SnAu4Sc5 in P4/mmm | r2SCAN | volume: 20.1 Å3/atom
Ru5NbSc4 in P4/mmm | r2SCAN | volume: 16.2 Å3/atom
Cu2MgLa in P63/mmc | r2SCAN | volume: 20.9 Å3/atom
V2NaAsO8 in C2/m | r2SCAN | volume: 12.9 Å3/atom
Ba2Cu2AlF12 in P-1 | r2SCAN | volume: 12.9 Å3/atom
Na2CoTe2F in P-3m1 | r2SCAN | volume: 20.1 Å3/atom
RuCoCaAs2 in I-4m2 | r2SCAN | volume: 17.7 Å3/atom
NpBaCs2F8 in I-4m2 | r2SCAN+U | volume: 20.3 Å3/atom
NpThK2O6 in Fm-3m | r2SCAN | volume: 16.6 Å3/atom
V2WCr6 in R-3 | r2SCAN | volume: 13.2 Å3/atom
Pd5MnS in P4/mmm | r2SCAN | volume: 15.2 Å3/atom
CsAgSiO3 in C2/m | r2SCAN | volume: 21.6 Å3/atom
YRbFr2Cl6 in Fm-3m | r2SCAN+rVV10 | volume: 36.4 Å3/atom
VCuBi2O7 in P-1 | r2SCAN+U | volume: 13.7 Å3/atom
U2MnRb2S6 in C2/m | r2SCAN+rVV10 | volume: 28.4 Å3/atom
YLi3Te3 in R-3 | r2SCAN+rVV10 | volume: 27.4 Å3/atom